Calculated properties

DFT (r2SCAN) gives ordered AgCl0.75Br0.25 (#121) (+0.75% uniaxial strain along [001]) a mean transverse strain ε_trans of -0.384 %.